First-principles data

[DFT-r2SCAN] CdZnS₂ in Pmn2₁: mean atomic volume = 22.3 Å3/atom